Simulation summary

Q: What does mBEEF give for ordered ScAs0.125P0.375Sb0.5 (space group I4/mmm) (remark: doubtful: it includes the strain energy of another functional's geometry)?
A: The mixing enthalpy with respect to P4/mmm Sc2AsSb and P4/mmm Sc2PSb is -1.886 meV/atom.